Within DFT (PBEsol), a (010) slab of Cd2I7Tl3 in Pbam, #55 (22.1 Å thick) is found to have an E_vac − E_VBM of 5.7 eV.
Within r2SCAN+rVV10, tungsten on the molybdenum site (W(Mo)) in CoGaMo in F-43m, #216 (1 out of 8) is found to have a substitution energy E_sub of 0.2 eV.
A (100) slab of Pt2Si2Zr in P4/nmm, #129 (7.8 Å thick) was studied in DFT (PBEsol), where its electron work function equals 4.6 eV.
Within HISS, Ag substituting for Ir (next to 4 Ir and 8 Ta) in Ta3WIr4 in Pmmm (1 in 16) is found to have a density of states N(E) averaged over approximately EF ± 0.4 eV of 0.416 states/eV per atom.
Within r2SCAN meta-GGA, neutral rhodium on the vanadium site (Rh(V)) in Rh3V in P6_3/mmc, #194 (24-atom supercell, V-rich conditions) is found to have a formation energy E_f of 2.3 eV.
TaMo2 in P4/mmm was studied in DFT-LDA (remark: doubtful: it includes the strain energy of another functional's geometry), where its ΔHf equals -0.1 eV atom⁻¹.
The neutral platinum self-interstitial (Pt(i)) in AsPt5Zn in P4/mmm, #123 (28 atoms per supercell) was studied in HSE06 hybrid DFT, where its density of states N(E) averaged over approximately EF ± 0.4 eV equals 0.371 states/eV per atom.
Within HSE06 hybrid DFT, the neutral platinum vacancy (V(Pt)) (site 1 of 2) in Cs2Pt3Te4 in Fmmm, #69 (36 atoms per supercell, pure elements as reference) (remark: doubtful: it includes the strain energy of another functional's geometry) is found to have a formation energy E_f of 2.6 eV.